compound; symmetry; system; method; remark; result
tetragonal calcium titanium oxide; I4/mcm, No. 140; +0.75% uniaxial strain parallel to [110]; DFT-r2SCAN; -; "strain-induced change in total energy 0.571 meV atom⁻¹; uniaxial stress (+ tensile, − compressive) 2.158 GPa"
Co4MnTe6; R-3, No. 148; (0001) in-plane biaxial strain of -3%, no out-of-plane cell relaxation; PBEsol+DMFT; not the ground state; "largest persistent d-electron local moment in the paramagnet 2.700 μB; max. instantaneous d moment 3.013 μB"